At the LC-ωPBE-D3(BJ)/SMD//B3LYP-D4 with no outer waters level, the aqueous equilibrium [WOF3(H2O)2] + HF ⇌ [WF4(OH)(H2O)] + H2O (remark: not checked against measurements, and ωB97M-V/SMD's mean absolute error on binding constants is 8.1 log units) shows a log K at 25 °C of -1.2.
According to rev-vdW-DF2, O on S's site in free-standing monolayer 1T-ZrS2 (remark: such values missed their lab check) has a trap level E_t − E_v (2+/0) of -0.64 eV, a trap depth E_c − E_t (2+/0) of 1.77 eV and a defect level ε(+2/0) with respect to the vacuum level of -7.23 eV.
According to transition-state theory on r2SCAN+rVV10, the reaction HfCp2Cl2 → C10H9Cl2Hf* + H* (by C-H scission; HfCp2Cl2 = dichlorobis(cyclopentadienyl)hafnium) at a full inhibitor layer of bis(dimethylamino)dimethylsilane (bound by SiMe2(NMe2)2 → SiC6H17N2* + ½ H2; 1.9 per nm²) on bare Ru(0001) surface (surface cell area 1.57 nm², p = 10 Pa) (remark: not checked against measurements; an unconfirmed saddle; assumes that the H is carried off; the inhibitors move aside, over an unknown barrier; with estimated vibrations) has a lg(r_net / s⁻¹) per site, competing pathways excluded, T = 150 °C of -9.1, a lg(r_net / s⁻¹) per site, competing pathways excluded, T = 250 °C of -7.7 and a lg(r_net / s⁻¹) per site, competing pathways excluded, T = 350 °C of -6.7.
At the r2SCAN-D4/SMD//B3LYP-D4 with no outer waters level, the aqueous conversion of [Ga(N2H5)(OH)(H2O)4]³⁺ (octahedral, singlet, ligand bound by 1 amine N, protonated at amine N) to [Ga(N2H4)(H2O)5]³⁺ (octahedral, singlet, ligand bound by 1 amine N) (balanced by liquid water; ligand, in any protonation state: hydrazine) (remark: not checked against measurements) shows a ΔG° at 25 °C of 7.3 kJ/mol.
At the transition-state theory on optB88-vdW//r2SCAN+rVV10 level, the reaction O-H* + CoCp2 → O-Co(C5H5)* + CpH (CoCp2 = bis(cyclopentadienyl)cobalt) on methylated a-SiO₂ (SiOCH model) with 2.8 Si-CH₃ and 1.4 OH per nm² (surface cell area 1.45 nm², p = 10 Pa) (remark: not checked against measurements; its electronic state is in doubt; one patch of a glass that a learned potential made; the slab may have a lower form) shows an E_a,des of the gaseous product at 250 °C (Arrhenius) of 1.55 eV and a lg(k_des/s⁻¹) for gaseous product desorption, T = 250 °C of 4.2.
According to B2GP-PLYP-D3(BJ)//ωB97X-D3(BJ), gaseous CBrI3 (name: bromotriiodomethane) (remark: not checked against measurements) has an adiabatic ionization energy (rearranged cation) of 8.95 eV, an EA_v of 1.44 eV, an adiabatic electron affinity (EA_a) of 1.95 eV and an anion VDE of 2.57 eV.
According to detailed balance with unit sticking on optB88-vdW//rev-vdW-DF2, SiH₂I₂ on Mo(111) (remark: the same calculation in rev-vdW-DF2 missed its lab check on binding energies; some starts fell apart, so it may be short-lived) has a log10(k_des/s⁻¹) at 200 °C of 2.3, a log10(k_des/s⁻¹) at 300 °C of 4.7 and a log10(k_des/s⁻¹) at 400 °C of 6.3.
At the r2SCAN+rVV10 level, wurtzite AlN co-doped with Mg (4.17% of cation sites) and Hf (4.17% of cation sites) (zero external stress, random alloy modelled by one Al₄₄Mg₂Hf₂N₄₈ SQS) shows an average Born effective charge of N perpendicular to the c axis of -2.55 e and a mean Z*_33 of N (3 ∥ c) of -2.72 e.
At the ωB97M-V//ωB97X-D3(BJ) level, gaseous SbH2(SMe) (name: dihydrido(methanethiolato)antimony) shows a contribution of sulfur 3p atomic orbitals to the molecular orbital that loses an electron on vertical ionization of 87 %, a contribution of hydrogen 1s atomic orbitals to the molecular orbital that loses an electron on vertical ionization of 11 % and a r_rms of the orbital vacated on vertical ionisation of 1.6 Å.
According to ωB97M-V without VV10//ωB97X-D3(BJ), gaseous As(SiH3)2 (name: bis(silyl)arsenic) (remark: not checked against measurements) has a mean static electronic polarizability volume α′ of 13.7 Å^3.
According to r2SCAN-D4/SMD//B3LYP-D4 with no outer waters, the aqueous conversion of [TiOCl(H2O)4]⁺ (distorted octahedral, singlet) to [TiCl(OH)2(H2O)3]⁺ (octahedral, singlet) (water gained or lost referenced to the liquid) (remark: not checked against measurements) has a ΔG° at 25 °C of -7.2 kJ/mol.
At the HSE06 on r2SCAN+rVV10 geometries level, Pca2₁ HfO₂ (-1% biaxial strain relative to the polar phase's (001) plane, lowest-energy orientation for this phase) (remark: not checked against measurements) shows a calculated electronic band gap of 6.16 eV.